Simulation summary

Compound & Symmetry & System & Theory & Remark & Result \\
\hline
intermetallic Nb₂Co₂In & Cmmm, #65 & - & r²SCAN with spin–orbit coupling & - & magnetocrystalline anisotropy K 0.0089 MJ/m³; E_MCA 0.0022 meV per magnetic atom \\
potassium iron selenide K₃FeSe₃ & P2₁/c, #14 & - & DFT (r2SCAN) & - & Neel temperature 29 K \\
bismuth gold telluride BiAuTe & P3m1, #156 & - & r²SCAN+rVV10 & - & Au-site Vzz 0.75 ×10²¹ V/m²; (Vxx − Vyy)/Vzz at the Au site 0.00 \\
cesium iodide Cs₆I₅ & C2/m, #12 & - & r²SCAN+rVV10 & - & effective mass of electrons at an angle of 8° to the crystallographic a axis 1.2 m_e; effective mass of electrons at an angle of 8° to the normal of the ab plane 2.3 m_e; electron effective mass along b 2.8 m_e \\
monoclinic Ga2S3 & Cc & - & DFT (r2SCAN) & - & polaronic hole mass 1.7 m_e \\
glassy Si₃N₄ & - & Cd_Si & hybrid DFT (HSE06) & this method failed its lab check in oxides; a learned potential made the glass & standard deviation of the (-1/-2) charge transition level above the VBM across sites 0.26 eV \\
BaPdAuBi2 & P21/m & 197Au Mössbauer spectrum & r²SCAN+rVV10 & - & ΔEQ(Au) 0.28 mm/s; Au-site Vzz 2.42 ×10²¹ V/m²; (Vxx − Vyy)/Vzz at the Au site 0.81 \\
intermetallic Ni₃RhIr₂ & Fddd, #70 & - & DFT (r2SCAN) & - & Rh-site Vzz -0.42 ×10²¹ V/m²; (Vxx − Vyy)/Vzz at the Rh site 0.16; Ir-site Vzz -0.63 ×10²¹ V/m²; (Vxx − Vyy)/Vzz at the Ir site 0.97; absolute value of eQV_zz/h at the iridium nucleus 12.4 MHz; maximum iridium nuclear quadrupole resonance (NQR) frequency 7.10 MHz \\
intermetallic La₃ScAu₂ & Ibam, #72 & - & DFT (r2SCAN) & - & Au-site Vzz -11.3 ×10²¹ V/m²; (Vxx − Vyy)/Vzz at the Au site 0.32; absolute value of eQV_zz/h at the gold nucleus 149 MHz; maximum gold nuclear quadrupole resonance (NQR) frequency 75.8 MHz \\
barium platinum boride BaPt₄B₄ & I4/m, #87 & - & DFT (r2SCAN) & - & Pt-site Vzz -11.9 ×10²¹ V/m²; (Vxx − Vyy)/Vzz at the Pt site 0.12 \\
silver vanadium telluride AgV₂Te₄ & I4₁/amd, #141 & - & r²SCAN with spin–orbit coupling & - & magnetocrystalline anisotropy K -0.27 MJ/m³; E_MCA -0.16 meV per magnetic atom \\
intermetallic Mg₂NbPt₃ & P4/mmm, #123 & - & DFT (r2SCAN) & - & absolute value of eQV_zz/h at the niobium nucleus 0.811 MHz; maximum niobium nuclear quadrupole resonance (NQR) frequency 0.135 MHz \\
Hg3CdS4 & Pmn21 & - & r²SCAN+rVV10 & - & Hg root mean square displacement (1D RMSD) at 298 K 0.197 Å; Cd root mean square displacement (1D RMSD) at 298 K 0.152 Å; S root mean square displacement (1D RMSD) at 298 K 0.144 Å \\
gallium niobium oxide GaNbO₄ & C2/m, #12 & Nb_Ga & DD-RSH-CAM & - & Ec − ε(−1/−2) 0.83 eV \\
B₂S₂O₉ & C2, #5 & - & r²SCAN+rVV10 & - & rms displacement of O along the a axis at 298 K 0.090 Å; √⟨u_b²⟩ of O at 298 K 0.087 Å; √⟨u_c²⟩ of O at 298 K 0.102 Å \\
BaYAgS3 & Cmcm & - & r²SCAN with spin–orbit coupling & - & Sa (undoped, 900 K) -502 μV/K; Seebeck coefficient along b at zero doping and T = 900 K -388 μV/K \\
NbP(001)/CsH(100) & - & - & r²SCAN+rVV10 with HSE06 band edges & this method failed a lab check: a barrier's change between two metals on one substrate & ΦBn 2.72 eV; ΦBp 0.50 eV \\
MnIn₂SeS₃ & P1, #1 & - & r²SCAN+rVV10 & - & Mn root mean square displacement (1D RMSD) at 0 K 0.052 Å; In root mean square displacement (1D RMSD) at 0 K 0.043 Å; Se root mean square displacement (1D RMSD) at 0 K 0.046 Å; S root mean square displacement (1D RMSD) at 0 K 0.055 Å \\
Sb₂Te₅ & C2/m, #12 & conduction electrons & HSE06 with spin–orbit coupling & - & thermopower at 300 K for a doping level of 1e+21 cm⁻³ -35 μV/K \\
silver gold selenide Ag₅AuSe₄ & C2/m, #12 & gold-197 Mössbauer spectra & DFT (r2SCAN) & - & ΔEQ(Au) 1.82 mm/s; Au-site Vzz 16.0 ×10²¹ V/m²; (Vxx − Vyy)/Vzz at the Au site 0.65 \\
Sr2CaAu2 & P4/mbm & - & DFT (r2SCAN) & - & Au-site Vzz 6.98 ×10²¹ V/m²; (Vxx − Vyy)/Vzz at the Au site 0.79; absolute value of eQV_zz/h at the gold nucleus 92.4 MHz; maximum gold nuclear quadrupole resonance (NQR) frequency 50.8 MHz \\
C₁₈H₁₈Br₂N₂ & P2₁/c, #14 & P_N, in equilibrium with the phases into which the crystal would decompose & r²SCAN+rVV10 with HSE06 band edges & Its formation energy is below zero at every Fermi level, so either the crystal takes up this defect in bulk, or a competing phase that would limit it isn't listed & formation energy for EF in the middle of the band gap -0.15 eV \\
intermetallic Sc₂PdAu & P4/mmm, #123 & - & DFT (r2SCAN) & - & Au-site Vzz -3.09 ×10²¹ V/m²; (Vxx − Vyy)/Vzz at the Au site 0.00; absolute value of eQV_zz/h at the gold nucleus 40.9 MHz; maximum gold nuclear quadrupole resonance (NQR) frequency 20.5 MHz \\
VO₂F & Pnma, #62 & - & r²SCAN+rVV10 & - & rms displacement of F along the a axis at 298 K 0.096 Å; √⟨u_b²⟩ of F at 298 K 0.131 Å; √⟨u_c²⟩ of F at 298 K 0.133 Å \\
magnesium osmium boride MgOs₃B₄ & Cmcm, #63 & p-type transport & HSE06 with spin–orbit coupling & - & thermopower at 300 K for a doping level of 1e+18 cm⁻³ 0 μV/K; thermopower at 300 K for a doping level of 1e+19 cm⁻³ 0 μV/K; thermopower at 300 K for a doping level of 1e+20 cm⁻³ 0 μV/K; thermopower at 300 K for a doping level of 1e+21 cm⁻³ -4 μV/K \\
zinc titanium fluoride ZnTiF₆ & R3̄, #148 & Ta_Ti, in the growth that favours it most & r²SCAN with HSE06 band edges & further charges may be stable; Its formation energy is below zero at every Fermi level, so either the crystal takes up this defect in bulk, or a competing phase that would limit it isn't listed & formation energy (charge 0, Fermi level at VBM) -0.43 eV \\
Ag₂Ga₂TeS₃ & C2, #5 & - & DFT (r2SCAN) & - & polaronic hole mass 0.60 m_e \\
Cs₂TcIBr₅ & I4mm, #107 & - & r²SCAN with spin–orbit coupling & - & magnetocrystalline anisotropy K -0.50 MJ/m³; E_MCA -0.98 meV per magnetic atom \\
intermetallic NiRuIr₄ & Pmmm, #47 & - & r²SCAN with spin–orbit coupling & - & magnetocrystalline anisotropy K 0.40 MJ/m³; E_MCA 0.20 meV per magnetic atom \\
La5In2Bi & I4/mcm & - & DFT (r2SCAN) & - & absolute value of eQV_zz/h at the bismuth nucleus 181 MHz; maximum bismuth nuclear quadrupole resonance (NQR) frequency 30.2 MHz \\
titanium iron platinum antimonide Ti₂FePtSb₂ & I4̄2d, #122 & - & HSE06 with spin–orbit coupling & - & undoped electrical conductivity over relaxation time along the a axis at 900 K 0.0013 ×10¹⁸ per Ω m s; undoped conductivity σ along lattice vector c divided by scattering time τ at 900 K 0.00066 ×10¹⁸ per Ω m s \\
AuAlSe2 & Ibam & 197Au Mössbauer spectrum & r²SCAN+rVV10 & - & ΔEQ(Au) -4.21 mm/s; Au-site Vzz -39.2 ×10²¹ V/m²; (Vxx − Vyy)/Vzz at the Au site 0.27 \\